Crystal; Space group; Theory; Result
SrNpIrO6; P-31c; r2SCAN meta-GGA; "closest Ir–O contact distance 2.00 Å; closest Np–O contact distance 2.09 Å; closest Sr–O contact distance 2.51 Å"
Ru3Se8; R-3; r2SCAN meta-GGA; g(E_F) 0.50 per eV per atom
phosphorus (P); Imma; r2SCAN meta-GGA; P 3p partial density of states at the Fermi level per eV per P atom 0.055
CsBiMgI6; P312; r2SCAN+rVV10; hole effective mass in the ab plane 4.8 m_0
CsBiSiS4; P2_1/c; r2SCAN+rVV10; electron effective mass m* 1.10 m_0
Ti4TaGe3; I4/mcm; r2SCAN meta-GGA; average interband dielectric loss factor ε″ over the 800–2500 nm band 33
LiAgNpCl6; P-31c; r2SCAN+U; saturation magnetisation μ_0M_s 0.15 T
BaSrCuGeSi2; Fmmm; r2SCAN meta-GGA; "Re(ε) at 633 nm 11; imaginary part of the dielectric constant at a wavelength of 633 nm 13"